{"compound": "amorphous In2O3", "system": "In atom (bonded to 6 O; 2.34 Å from the defect) at interstitial H (charge -1; as a hydroxyl; nearest metals In at 2.3 Å, In at 2.7 Å, In at 2.7 Å, In at 2.8 Å and In at 3.1 Å)", "method": "LAK on r2SCAN geometries", "remark": "such values missed their lab check, which had only other elements; a learned potential made the glass; it may ionize in a larger cell; metals trap two of the electrons, and in HSE06 such forms are almost never as stable as charge +1; includes a lasting rearrangement of the glass", "quadrupole coupling C_Q of ¹¹⁵In [MHz]": 82}
{"compound": "amorphous In-Zn oxide (In:Zn = 1:1)", "system": "In atom (bonded to 6 O; 3.60 Å from the defect) at an O vacancy (charge +2; the missing O was bonded to 2 In and 2 Zn; nearest metals In at 2.2 Å, Zn at 2.3 Å, Zn at 2.5 Å, In at 2.7 Å and Zn at 2.9 Å)", "method": "LAK on r2SCAN geometries", "remark": "such values missed their lab check, which had only other elements; a learned potential made the glass; includes a lasting rearrangement of the glass", "quadrupole coupling C_Q of ¹¹⁵In [MHz]": -184}
{"compound": "amorphous In-Ga oxide (In:Ga = 2:1)", "system": "In atom (bonded to 5 O; 2.98 Å from the defect) at interstitial H (charge -1; as H on metal; nearest metals In at 1.8 Å, In at 2.0 Å, In at 3.0 Å, In at 3.4 Å and Ga at 3.5 Å)", "method": "LAK on r2SCAN geometries", "remark": "such values missed their lab check, which had only other elements; a learned potential made the glass; usually not the lowest form at this charge; includes a lasting rearrangement of the glass", "quadrupole coupling C_Q of ¹¹⁵In [MHz]": 216}
{"compound": "indium zinc oxide (amorphous, 2 In per 1 Zn)", "system": "In atom (bonded to 5 O; 3.52 Å from the defect) at an O vacancy (charge 0; the missing O was bonded to 3 In; nearest metals In at 1.3 Å, In at 1.7 Å, In at 3.4 Å, Zn at 3.5 Å and In at 3.5 Å)", "method": "HSE06 on r2SCAN geometries", "remark": "such values missed their lab check, which had only other elements; a learned potential made the glass; the structure isn't a minimum in HSE06; it may ionize in a larger cell; includes a lasting rearrangement of the glass; the sign means little, as η is near 1", "quadrupole coupling C_Q of ¹¹⁵In [MHz]": 134}
{"compound": "non-crystalline In–Ga–Zn oxide with [In]:[Ga]:[Zn] = 4:1:1", "system": "In atom (bonded to 5 O and 1 H; to 6 O without the defect; 2.09 Å from the defect) at an O vacancy holding one H (charge +1; as H on metal; the missing O was bonded to 2 In, 1 Ga and 1 Zn; nearest metals Ga at 1.9 Å, In at 2.3 Å, Zn at 2.5 Å, In at 2.7 Å and In at 3.9 Å)", "method": "HSE06 on r2SCAN geometries", "remark": "such values missed their lab check, which had only other elements; a learned potential made the glass; the sign means little, as η is near 1", "quadrupole coupling C_Q of ¹¹⁵In [MHz]": -177}
{"compound": "indium gallium oxide (amorphous, 1 In per 1 Ga)", "system": "In atom (bonded to 5 O; to 6 O without the defect; 2.69 Å from the defect) at an O vacancy holding one H (charge +1; as H on metal; the missing O was bonded to 3 In and 1 Ga; nearest metals Ga at 1.9 Å, In at 2.3 Å, In at 2.6 Å, In at 2.7 Å and Ga at 3.6 Å)", "method": "LAK on r2SCAN geometries", "remark": "such values missed their lab check, which had only other elements; a learned potential made the glass", "quadrupole coupling C_Q of ¹¹⁵In [MHz]": -437}
{"compound": "non-crystalline In–Ga–Zn oxide with [In]:[Ga]:[Zn] = 5:1:6", "system": "In atom (bonded to 6 O; to 5 O without the defect; 3.69 Å from the defect) at an O vacancy holding one H (charge +1; as H on metal; the missing O was bonded to 3 In and 1 Ga; nearest metals Ga at 1.7 Å, In at 2.4 Å, In at 2.4 Å, In at 2.8 Å and Zn at 3.5 Å)", "method": "LAK on r2SCAN geometries", "remark": "such values missed their lab check, which had only other elements; a learned potential made the glass", "quadrupole coupling C_Q of ¹¹⁵In [MHz]": 264}
{"compound": "amorphous In-Ga-Zn oxide (In:Ga:Zn = 2:3:1)", "system": "In atom (bonded to 7 O; to 6 O without the defect; 2.40 Å from the defect) at an O vacancy (charge +2; the missing O was bonded to 3 In and 1 Ga; nearest metals In at 2.4 Å, In at 2.4 Å, In at 2.5 Å, Ga at 2.6 Å and Ga at 2.6 Å)", "method": "LAK on r2SCAN geometries", "remark": "such values missed their lab check, which had only other elements; a learned potential made the glass; includes a lasting rearrangement of the glass", "quadrupole coupling C_Q of ¹¹⁵In [MHz]": -98}
{"compound": "non-crystalline In–Ga–Zn oxide with [In]:[Ga]:[Zn] = 2:1:2", "system": "In atom (bonded to 4 O; to 5 O without the defect; 2.60 Å from the defect) at an O vacancy (charge +2; the missing O was bonded to 2 In, 1 Ga and 1 Zn; nearest metals Zn at 2.0 Å, Ga at 2.5 Å, In at 2.6 Å, In at 2.7 Å and Ga at 2.8 Å)", "method": "LAK on r2SCAN geometries", "remark": "such values missed their lab check, which had only other elements; a learned potential made the glass", "quadrupole coupling C_Q of ¹¹⁵In [MHz]": 211}
{"compound": "non-crystalline In–Ga–Zn oxide with [In]:[Ga]:[Zn] = 4:2:3", "system": "In atom (bonded to 6 O; 2.52 Å from the defect) at an O vacancy with one H 2.2 Å away (charge -1; as H on metal; the missing O was bonded to 2 In and 2 Ga; the metals nearest to the vacant site are In at 1.5 Å, Zn at 1.7 Å, In at 2.3 Å, Ga at 2.8 Å and Ga at 3.7 Å)", "method": "LAK on r2SCAN geometries", "remark": "such values missed their lab check, which had only other elements; a learned potential made the glass; metals trap two of the electrons, and in HSE06 such forms are almost never as stable as charge +1", "quadrupole coupling C_Q of ¹¹⁵In [MHz]": -138}
{"compound": "non-crystalline In–Ga–Zn oxide with [In]:[Ga]:[Zn] = 1:4:1", "system": "In atom (bonded to 5 O; 3.61 Å from the defect) at an O vacancy holding one H (charge +1; as H on metal; the missing O was bonded to 2 Ga; nearest metals Ga at 1.8 Å, Ga at 2.4 Å, Zn at 2.7 Å, Ga at 2.9 Å and Zn at 3.0 Å)", "method": "HSE06 on r2SCAN geometries", "remark": "such values missed their lab check, which had only other elements; a learned potential made the glass", "quadrupole coupling C_Q of ¹¹⁵In [MHz]": 144}
{"compound": "amorphous In-Ga oxide (In:Ga = 1:2)", "system": "In atom (bonded to 6 O at 2.10 to 2.50 Å), defect-free, quenched sample 6", "method": "r2SCAN with semicore states", "remark": "such values missed their lab check, which had only other elements; a learned potential made the glass", "quadrupole coupling C_Q of ¹¹⁵In [MHz]": 197}